Within r²SCAN, a CsCl-type IrAl(110) slab (16.9 Å thick) (remark: doubtful: it includes the strain energy of another functional's geometry) is found to have a surface energy σ of 1.96 J/m^2.

Within GGA-PBEsol, Ti8CN3 (space group Cmmm, No. 65) is found to have a mean atomic volume of 12.2 Å3/atom.